Simulation summary

Within HSE06 hybrid DFT, Zr on In's site next to a vacancy of In in bixbyite In2O3 in Ia-3 (charge -1, spin 1/2, on the In site with 6 O at a mean 2.18 Å and the In site with 6 O at a mean 2.19 Å, about C1 symmetry, nucleus: In with 6 O at 2.12 to 2.22 Å, 2.16 Å from the atom with the most spin) (remark: this charge is never the stable one; the isotropic part lacks core polarization) is found to have an isotropic ¹¹⁵In hyperfine coupling a of -120 MHz and an axial ¹¹⁵In hyperfine coupling b (A∥ = a + 2b) of -2.09 MHz.

A pair made of a Mg atom occupying an In lattice site and a P vacancy defect in zinc-blende indium phosphide (charge +1, spin 1/2, about C3v symmetry, nucleus: In with 3 P at 2.52 Å, with the most spin, mean of 3 alike) was studied in HSE06 hybrid DFT (remark: this charge is never the stable one; the isotropic part lacks core polarization), where its isotropic ¹¹⁵In hyperfine coupling a equals 210 MHz and its axial ¹¹⁵In hyperfine coupling b (A∥ = a + 2b) equals 49.5 MHz.